* Mg2STe (space group P3m1), -3% uniaxial strain along [0001], other dimensions held: HSE06 (remark: without LO-TO splitting) highest phonon wavenumber at q = 0 (without LO–TO splitting) 382 1/cm